First-principles data

CdZn3S4 in Pmn21 by r²SCAN+rVV10 → magnetic moment 0.00 μB/atom
CaNiSi2 in Cmcm, no. 63, (100) surface plane, NM calculation by PBEsol → surface energy 1.30 J/m2
NaTlF2 in Cmcm, no. 63, NM calculation by r²SCAN → density 4.73 g/cm³, cohesive energy 3.52 eV/atom
K3W2O7 in I4/mmm, no. 139 by r²SCAN → shear modulus 61 GPa, Young's modulus 156 GPa
Ac3Cu4Si4 in Pmmn, no. 59 by r²SCAN → bulk modulus 64 GPa
Ca2C3H3IBr3 in P-3, no. 147 by HSE06 → theoretical band gap 3.23 eV
Al7As3S6 in F222, no. 22, substitutional Be impurity at the Al site by the study of a defect in HSE06 (with r²SCAN+rVV10's lattice and size correction) → defect's donor level by HSE06, below the conduction-band bottom 2.06 eV, defect's acceptor level by HSE06, above the valence-band top 0.56 eV, defect's deepest level by HSE06, from the nearer band edge 0.56 eV
CuP2O6 in P2/c by r²SCAN+U+rVV10 → magnetic moment 0.00 μB/atom